Simulation summary

At the PBEsol (partly with r2SCAN force constants) + T-matrix and Boltzmann transport level, Ti on Zn's site in ZnInGaO4 (R3m) (ordered model, charge +2, no free-carrier scattering, 1e20 defects/cm³) (remark: the same calculation in r2SCAN missed its lab check on dopants that give free carriers; the real, disordered material conducts heat much less well) shows an average phonon-defect scattering rate at 1.5 THz due to the mass difference only of 0.042 ns⁻¹.
According to ωB97X-D3(BJ), the gas-phase ligand exchange Ni(CH2CHCH2)Cp + SiF4 → NiCpF + SiF3CH2CHCH2 (remark: spin-contaminated) has a relative entropy ΔS of the singlet TS in step 2 of 2 at 298 K and 1 bar (separated reactants as zero) of -151.4 J/(mol K) and a zero-point energy contribution to the transition-state enthalpy relative to the separated reactants (singlet pathway, step 2 of 2) of 0.4 kJ/mol.
At the TASK level, an O-vacancy–F complex near the SiO2/Si0.75Ge0.25(001) interface (Si0.75Ge0.25 strained to Si) (0.4 Å into the amorphous SiO2 from interface 1) (remark: one site in one model; shallow levels aren't counted; its depth differs with its charge) shows a thermodynamically stable charge state for EF at the Si0.75Ge0.25 valence band maximum of 1 e and a stable charge state at the CBM of Si0.75Ge0.25 of -1 e.
According to harmonic transition-state theory on r2SCAN+rVV10//rev-vdW-DF2, the reaction AlH3(N(CH3)3)* → AlH2(N(CH3)3)* + H* on Ir(111) precovered with 3.1 acac per nm² (1.61 nm² cell, acac: acetylacetonate) (remark: the same calculation in rev-vdW-DF2 missed its lab check on clean surfaces' barriers; a bond is so stretched that an adsorbate may be little more than its pieces; the layer rearranges into a higher form than its reference, and a lower one may exist; an adsorbed state may be short-lived; it may split as it lands; the layer has a lower arrangement that the search missed; the search may have missed a lower arrangement of the layer; may be too fast, as any rise to the separated fragments isn't counted) has a log10 of the rate constant of the forward reaction in s⁻¹ at 200 °C of 10.5, a log10 of the rate constant of the forward reaction in s⁻¹ at 300 °C of 11.0 and a log10 of the rate constant of the forward reaction in s⁻¹ at 400 °C of 11.4.
At the ωB97M-V//r2SCAN+rVV10 level, the ligand transfer Cl* + Si(CH3)3(NMe2) → NMe2* + SiCl(CH3)3, which hands NMe2 to a top Mg atom (originally bonded to 5 Cl) on (10-14) surface of MgCl2 (1.56 nm² cell) (remark: not checked against measurements; includes a rearrangement after desorption) shows a product desorption energy of -0.62 eV.
At the CCSD(T)//ωB97X-D3(BJ) level, the gas-phase dissociative ionization e⁻ + BMe2(CH2Ph) → BMe2⁺ + CH2Ph + 2 e⁻ (remark: not checked against measurements) shows a thermodynamic threshold (T = 0 K) of 10.00 eV.
At the r2SCAN ΔSCF on r2SCAN+rVV10 geometries level, a Ru atom (in a molecule with no bond to the surface; bonded to 10 C) of intact adsorbed (2,4-dimethylpentadienyl)(ethylcyclopentadienyl)ruthenium on NH2- and NH-covered beta-phase Si3N4(0001) (6.0 and 6.0 per nm², respectively) (coverage 0.67 per nm²) (remark: not checked against measurements; less sure for a transition metal in a compound) shows a core-level Ru 3d5/2 binding-energy shift (relative to Ru bonded to 10 C in gaseous Ru(EtCp)(dmpd)) of -0.59 eV, an initial-state part of the Ru 3d5/2 shift (relative to Ru bonded to 10 C in gaseous Ru(EtCp)(dmpd)) of 0.09 eV and a final-state (screening) part of the Ru 3d5/2 shift (relative to Ru bonded to 10 C in gaseous Ru(EtCp)(dmpd)) of -0.68 eV.
According to DFT-r2SCAN, substitutional rhenium on an molybdenum site in a-MoN (mean over sites) (remark: not checked against measurements; a learned potential made the glass) has an energy of substitution with Re and Mo chemical potentials taken from the bulk elements of 1.01 eV.
At the DD-PBE0 on HSE06 geometries level, F on N's site next to Mn on Ga's site in wurtzite GaN (P63mc) (charge -1, spin 5/2, about C1 symmetry, nucleus: Mn with 3 N at 2.04 to 2.09 Å and 1 F at 2.09 Å, part of the defect and with the most spin) (remark: not checked against measurements) shows a CQ(⁵⁵Mn) of 63.2 MHz.
At the r2SCAN on r2SCAN+rVV10 geometries level, a surface O atom (bonded to 2 La, and to Si of the adsorbate; accepting an H bond from O; level with the adsorbate-free surface's top heavy atom) beside the adsorbed product of the step O-H* + SiH3(NiPr2) → O-SiH3* + HNiPr2 on hydroxylated hexagonal La2O3(0001), with 10.0 OH per nm² (coverage 0.83 per nm²) (remark: one of several forms of this termination; the surface is metastable, as it has a lower form; the product may have lower forms; a little less sure, as it converged slowly) shows a Bader charge on O in the core-hole state, including the charge of the hole of -0.90 e.
According to r2SCAN+rVV10, initially bare MgO(100), after adsorbing 11.4 HBr per nm² (1.41 nm² cell) (remark: a rebuilt layer, which a real surface needn't reach) has a number of back bonds broken in the simulation cell of 28.
According to DFT-r2SCAN, an O atom (bonded to 1 In and 3 Zn; 2.37 Å from the defect) at an O vacancy with one H 2.1 Å away (charge -1; as H on metal; the missing O was bonded to 2 In and 2 Zn; the metals nearest to the vacant site are In at 1.4 Å, Zn at 2.2 Å, Zn at 2.6 Å, Zn at 2.7 Å and In at 2.7 Å) in a-In–Ga–Zn–O with cation ratio In:Ga:Zn = 5:1:6 (remark: such values missed their lab check; a learned potential made the glass; the structure isn't a minimum in HSE06; it may ionize in a larger cell; metals trap two of the electrons, and in HSE06 such forms are almost never as stable as charge +1; the sign means little, as η is near 1) has a NQCC C_Q for ¹⁷O of -3.33 MHz and a quadrupolar asymmetry parameter ηQ of 0.94.